{"compound": "Ti2NbMoSe8 (titanium niobium molybdenum selenide)", "space_group": "P1", "system": "Sb_Se (site 1 of 4), 1 in 32", "method": "PET-OMAD-S (machine-learned potential)", "remark": "doubtful: it includes the strain energy of another functional's geometry", "substitution energy E_sub [eV]": 1.51}
{"compound": "BaPd4Bi2", "space_group": "P42/mnm", "system": "In substituting for Bi, 1 in 8", "method": "DFT-PBEsol", "substitution energy E_sub [eV]": -0.18}
{"compound": "antiperovskite Mn4N", "space_group": "Pm-3m", "system": "In substituting for Mn (12-fold site), 1 in 32", "method": "PET-OMat-S (machine-learned potential)", "substitution energy E_sub [eV]": 0.18}
{"compound": "SnGe11 (tin germanide)", "space_group": "P1", "system": "As_Ge (site 9 of 11), 1 in 33", "method": "DFT-HSE06", "substitution energy E_sub [eV]": 0.70}
{"compound": "Li2BeSiTe4", "space_group": "I-4", "system": "Zn_Li (site 1 of 2), 1 in 8", "method": "DFT-HSE06", "remark": "doubtful: it includes the strain energy of another functional's geometry", "substitution energy E_sub [eV]": 2.34}
{"compound": "CaIrAl4Si2 (calcium iridium aluminum silicide)", "space_group": "P4/mmm", "system": "Pb_Si, 1 in 8", "method": "DFT (LDA)", "substitution energy E_sub [eV]": 1.19}
{"compound": "HfZr5TiN7", "space_group": "Cm", "system": "P substituting for N (site 2 of 7), 1 in 21", "method": "r²SCAN+SOC", "remark": "doubtful: it includes the strain energy of another functional's geometry", "substitution energy E_sub [eV]": 2.63}
{"compound": "Ba2AuS3 (barium gold sulfide)", "space_group": "C2/m", "system": "Bi_Au, 1 in 5", "method": "SCAN+rVV10", "remark": "doubtful: it includes the strain energy of another functional's geometry", "substitution energy E_sub [eV]": 0.58}
{"compound": "β-sodium borohydride", "space_group": "P42/nmc", "system": "Al_B, 1 in 8", "method": "DFT-r2SCAN", "substitution energy E_sub [eV]": 1.58}
{"compound": "ScAl2CNO", "space_group": "R-3m", "system": "Ti substituting for Sc (next to 6 C), 1 in 6", "method": "PET-OMat-S (machine-learned potential)", "substitution energy E_sub [eV]": 0.31}
{"compound": "omega-phase titanium", "system": "Ag_Ti (14-fold site), 1 in 36", "method": "r²SCAN+SOC", "remark": "doubtful: it includes the strain energy of another functional's geometry", "substitution energy E_sub [eV]": 0.79}
{"compound": "Na2AcBiSe4 (sodium actinium bismuth selenide)", "space_group": "P2/m", "system": "Ba_Ac, 1 in 4", "method": "optB86b-vdW", "remark": "doubtful: it includes the strain energy of another functional's geometry", "substitution energy E_sub [eV]": 1.96}
{"compound": "Cr2Ti3CN4", "space_group": "R3m", "system": "Sn_Ti (site 3 of 3), 1 in 12", "method": "SevenNet-l3i5 (machine-learned potential)", "substitution energy E_sub [eV]": 5.26}
{"compound": "Hf4PdCu intermetallic", "space_group": "Cmmm", "system": "Fe_Cu, 1 in 6", "method": "r²SCAN+rVV10", "remark": "doubtful: it includes the strain energy of another functional's geometry", "substitution energy E_sub [eV]": 0.79}
{"compound": "Sc2NiAl8", "space_group": "P4/mmm", "system": "Lu substituting for Sc, 1 in 8", "method": "PET-OMat-S (machine-learned potential)", "substitution energy E_sub [eV]": 0.30}
{"compound": "magnesium germanide", "space_group": "P4/nmm", "system": "Pb_Mg (12-fold site), 1 in 16", "method": "DFT-PBEsol", "substitution energy E_sub [eV]": 1.12}
{"compound": "Sc5In2AlN8", "space_group": "C222", "system": "C substituting for N (next to 1 Al, 1 In and 4 Sc), 1 in 16", "method": "DFT-r2SCAN", "substitution energy E_sub [eV]": 3.88}
{"compound": "Bi2Si3O9", "space_group": "P63/m", "system": "K_Bi, 1 in 4", "method": "DFT-PBEsol", "substitution energy E_sub [eV]": 1.94}
{"compound": "Ba2Au7Bi intermetallic", "space_group": "P-4m2", "system": "Sb_Bi, 1 in 4", "method": "SevenNet-0 (machine-learned potential)", "substitution energy E_sub [eV]": -0.16}
{"compound": "TiIrPt2 intermetallic", "space_group": "P4/mmm", "system": "Au_Pt, 1 in 16", "method": "DFT-HSE06", "substitution energy E_sub [eV]": 1.28}
{"compound": "chalcopyrite silver aluminum selenide", "system": "O_Se, 1 in 16", "method": "DFT-PBEsol", "substitution energy E_sub [eV]": -2.19}
{"compound": "GeSi12C3", "space_group": "Cm", "system": "Al_C (site 1 of 3), 1 in 6", "method": "DFT (LDA)", "remark": "doubtful: it includes the strain energy of another functional's geometry", "substitution energy E_sub [eV]": -0.04}
{"compound": "La5Pd2Al intermetallic", "space_group": "Fmmm", "system": "Sn_Al, 1 in 4", "method": "MS-B86bl", "remark": "doubtful: it includes the strain energy of another functional's geometry", "substitution energy E_sub [eV]": -1.31}
{"compound": "Mg2Cd3ZnS6", "space_group": "P3m1", "system": "Cu substituting for Cd (site 1 of 3), 1 in 12", "method": "DFT-PBEsol", "substitution energy E_sub [eV]": 1.52}
{"compound": "Sr4RuMnO8 (strontium ruthenium manganese oxide)", "space_group": "Cmmm", "system": "N_O (next to 1 Mn), 1 in 16", "method": "DFT-r2SCAN", "remark": "not the ground state; doubtful", "substitution energy E_sub [eV]": 4.54}
{"compound": "WFeCo2 intermetallic", "space_group": "P4/mmm", "system": "Cu_Fe, 1 in 8", "method": "SevenNet-0 (machine-learned potential)", "substitution energy E_sub [eV]": 1.27}
{"compound": "yttrium tetraboride", "space_group": "P4/mbm", "system": "Bi_Y, 1 in 8", "method": "DFT-HSE06", "substitution energy E_sub [eV]": 5.78}
{"compound": "RbCu4Se3", "space_group": "P4/mmm", "system": "Au substituting for Cu, 1 in 16", "method": "DFT-PBEsol", "substitution energy E_sub [eV]": 0.59}
{"compound": "copper(II) tantalate", "space_group": "Immm", "system": "Ag_Cu (site 2 of 2), 1 in 4", "method": "DFT-HSE06", "remark": "doubtful: it includes the strain energy of another functional's geometry", "substitution energy E_sub [eV]": 1.89}
{"compound": "In7P2As2Sb3", "space_group": "I-4m2", "system": "S_Sb (site 1 of 2), 1 in 6", "method": "vdW-DF2", "substitution energy E_sub [eV]": -0.74}
{"compound": "RhSn2 intermetallic", "space_group": "I4/mcm", "system": "Bi_Sn, 1 in 16", "method": "DFT-PBEsol", "substitution energy E_sub [eV]": 0.64}
{"compound": "In5AlAs2Sb4", "space_group": "Pm", "system": "Hf_In (site 1 of 5), 1 in 10", "method": "PET-OMat-S (machine-learned potential)", "substitution energy E_sub [eV]": 0.63}